Computed values

A surface Cu atom (bonded to 9 Cu, and to Si of the adsorbate; 0.1 Å below the adsorbate-free surface's top heavy atom; one of 2 alike) beside the adsorbed product of the step SiH2* → SiH* + H* (earlier: SiH4 dissociates at its bond to H, then the fragment gives H to the face) on bare Cu(111) (coverage 1.14 per nm²) was studied in PBEsol ΔSCF on r2SCAN+rVV10 geometries (remark: its lab check passed, but had no case like this; the product may have lower forms), where its Cu 2p3/2 BE (vs. E_F, one-point calibration to experiment) equals 933.11 eV and its ΔBE(Cu 2p3/2) vs. the substrate peak equals 0.30 eV.

Within PBEsol (partly with r2SCAN force constants) + T-matrix and Boltzmann transport, the point defect Ar_i in diamond (carbon) (uncharged defects, concentration 1×10^20 cm^-3) (remark: the same calculation in r2SCAN missed its lab check; from a small supercell, whose images affect the defect strongly) is found to have a lattice thermal conductivity κ_L at 200 K of 1150 W/mK, a lattice thermal conductivity κ_L at 400 K of 474 W/mK and a lattice thermal conductivity κ_L at 600 K of 388 W/mK.

Within PBEsol on r2SCAN geometries, interstitial Rh in V2N (P-31m) (remark: not checked against measurements) is found to have an E_sol(Rh) vs. bulk Rh of 4.50 eV.

Ce-substituted perovskite CaTiO3 (1 Ce on Ti sites per 8 formula units) (cell and ions fully relaxed at 0 GPa, P1) was studied in DFT (LDA) (remark: not checked against measurements), where its computed electronic band gap equals 2.36 eV.

Within transition-state theory on RPBE with r2SCAN+rVV10's prefactor, a single ruthenium adatom on platinum (111) subjected to 1.5% in-plane biaxial compression (remark: not checked against measurements) is found to have a single-path hopping rate in the most favourable direction at 25 °C of 1.1e+09 s⁻¹, a single-path hopping rate in the most favourable direction at 100 °C of 5.1e+09 s⁻¹, a single-path hopping rate in the most favourable direction at 250 °C of 3e+10 s⁻¹ and a single-path hopping rate in the most favourable direction at 400 °C of 8.2e+10 s⁻¹.

Within hybrid DFT (HSE06), the F_O defect in a-In-Ga-Zn-O with a cation ratio of In:Ga:Zn = 1:4:1 (O site, d(O–Ga) = 1.82, 2.03, 2.18 Å and d(O–In) = 2.34 Å in the defect-free cell) (remark: a learned potential made the glass; not checked against measurements; one site in one model) is found to have a ΔE for filling V_O with ½F2 (q = 0 → +1, E_F = E_CBM, negative if favorable) of -4.10 eV and a ΔE for filling V_O with ½F2 (q = +2 → +1, E_F = E_CBM, negative if favorable) of -4.72 eV.

Within DFT (r2SCAN), W diffusion along the Σ5 (001) twist grain boundary in bcc Mo (remark: this method missed its lab check) is found to have an E_seg relative to the most stable bulk Mo site (negative = bound) of 0.03 eV.

Within LAK on r2SCAN geometries, a Ga atom (with a share of the trapped electrons; neighbours O at 1.85, 1.91 and 1.92 Å; nearest metal Ga at 2.42 Å; 1.53 Å from the defect) at an O vacancy (charge 0; the missing O was bonded to 3 Ga; nearest metals Ga at 1.5 Å, Ga at 1.6 Å, Ga at 2.3 Å, In at 3.5 Å and Ga at 3.7 Å) in amorphous In-Ga oxide (In:Ga = 1:5) (remark: such values missed their lab check; a learned potential made the glass) is found to have a quadrupole interaction constant C_Q of the ⁷¹Ga nucleus of 25.4 MHz and an EFG tensor asymmetry of 0.68.

V at the coincidence interface of Cu(111) with bcc Ta(110) (one solute atom per 0.78 nm², matched at 14:10 surface cells, rotated by 10.2°, Ta strained by 3.1% and -2.7%) was studied in DFT (r2SCAN) (remark: not checked against measurements; an idealized interface, with no sites tried inside the Ta; the conductor would break within itself first), where its FS segregation energy on the Ta side of the fracture (reference: substitutional solute in bulk Cu, negative = bound) equals -0.10 eV.

Within r2SCAN+rVV10, the etch step (*Ge)3Ge(OCH3) + HF(g) → (*Ge)2GeF(OCH3) + *GeH (HF breaking the Ge-Ge back bond) on H-terminated Ge(111) with one H per top-layer Ge atom (surface area of 1.25 nm² per cell) (remark: not checked against measurements) is found to have an adsorption energy before reaction (negative if bound) of -0.57 eV and a product energy with respect to the separated reactants of 0.27 eV.

Within PBEsol on r2SCAN geometries, the point defect Be_N in TiTaN2 (#141) (chemically ordered alloy) (remark: not checked against measurements) is found to have a dissolution energy of Be with bulk Be and N2 as reference states of 4.34 eV.

the reaction Rh(C2H4)2(acac)* → Rh(C2H4)(acac)* + C2H4* on Rh(211) precovered with 7.9 O per nm² (1.78 nm² cell, acac: acetylacetonate) was studied in r2SCAN+rVV10//rev-vdW-DF2 (remark: the same calculation in rev-vdW-DF2 missed its lab check on clean surfaces' barriers; the surface itself rearranges; any barrier to entering the layer is left out; DFT didn't follow the whole path; the slab's lower magnetic state isn't used), where its TS energy vs. gas-phase reactant equals -1.09 eV.

The reaction Si-H* + In(acac)3 → Si-In(acac)2* + Hacac (ligand exchange on a hydrogen-ended surface) on Si(100)-2×1 slab with the dangling bond of every dimer atom saturated by one H (in-plane supercell area of 1.18 nm²) was studied in HSE06-D3(BJ)//r2SCAN+rVV10 (remark: its k-points omit Γ, so the gap may be too wide), where its computed HOMO–LUMO gap of the thin slab before reaction (including surface states) equals 2.12 eV, its E_HOMO (slab, vs. vacuum, before reaction) equals -5.50 eV, its vacuum-referenced LUMO level of the slab prior to the reaction equals -3.38 eV, its computed thin-slab band gap including surface states after the reaction and removal of any gaseous product equals 2.13 eV, its highest occupied level of the slab relative to the vacuum level after the reaction and removal of any gaseous product equals -4.83 eV and its lowest unoccupied energy level of the product slab with respect to vacuum, without any gaseous by-product equals -2.70 eV.

Within rev-vdW-DF2//r2SCAN+rVV10, the ligand transfer F* + AlCl(CH3)2 → Cl* + AlF(CH3)2, which hands Cl to a top Pb atom (originally bonded to 7 F) on β-PbF2 (111) surface (surface area of 1.35 nm² per cell) (remark: r2SCAN+rVV10 missed its lab check on barriers; may include a rearrangement of the surface; no saddle was found; the barrier may be largely the molecule's release from another site) is found to have an activation barrier relative to the adsorbed state of 1.40 eV.

A Zn atom (bonded to 4 O; to 5 O without the defect; 3.13 Å from the defect) at an O vacancy holding one H (charge -1; as H on metal; the missing O was bonded to 3 In and 1 Zn; nearest metals Zn at 2.1 Å, In at 2.3 Å, In at 2.5 Å, In at 2.5 Å and In at 2.8 Å) in a-InGaZnO4 at a low density of 5.53 g/cm³ was studied in HSE06 on r2SCAN geometries (remark: such values missed their lab check; a learned potential made the glass; it may ionize in a larger cell; metals trap two of the electrons, and in HSE06 such forms are almost never as stable as charge +1), where its ⁶⁷Zn quadrupole coupling C_Q (eQV_zz/h) equals -17.0 MHz.

Within hybrid DFT (HSE06), N on O's site next to W on Hf's site in HfZrO4 (Pc) (an ordered alloy, in its lowest form at each charge) (remark: not checked against measurements) is found to have a relaxation volume ΔV_rel of the 0 charge state of 1.8 Å³.